Computed values

Within GW (G0W0@PBE), Al1 Ga1 In2 O6 (space group P-6m2) (-3% (0001) biaxial strain) is found to have a calculated band-gap energy of 3.44 eV.

Bi1 Cu6 In1 (space group Pmm2) (+2.4% (001) biaxial strain) was studied in DFT-PBE, where its calculated band-gap energy equals 0.00 eV.

half-Heusler TiNiGe was studied in DFT-r2SCAN, where its calculated band-gap energy equals 0.76 eV.

TiSi2O6 (space group C2) was studied in PBE+SOC, where its calculated band-gap energy equals 4.25 eV.

ZrHfC2 (space group R-3m) (on the lattice of ZrTaC2) was studied in DFT-r2SCAN, where its calculated band-gap energy equals 0.00 eV.

N3 Sc2 Y1 (space group C2/c) was studied in HSEsol, where its calculated band-gap energy equals 0.92 eV.

Within DFT-PBE, ordered Ge0.25Si0.75 (space group R-3m) is found to have a calculated band-gap energy of 0.40 eV.

Co8 Ta3 Ti1 (space group P-4m2) was studied in DFT-PBE, where its calculated band-gap energy equals 0.00 eV.

Within DFT-r2SCAN, Ir1 Ru1 (space group P4/mmm) (in the unit cell of NbIr) is found to have a calculated band-gap energy of 0.00 eV.

Within PBE+D3(BJ), Cd5Pb3Te8 (space group Cm) is found to have a calculated band-gap energy of 0.97 eV.

Within DFT-PBEsol, HfO2 (space group P42/mnm) (on the lattice of RuO2) is found to have a calculated band-gap energy of 4.54 eV. When unstrained HfO2 (phase not stated) is measured, the band gap is 5.65 eV (indirect).

Ca1 La1 Na3 Se4 (space group P-43m) was studied in DFT-PBE, where its calculated band-gap energy equals 2.46 eV.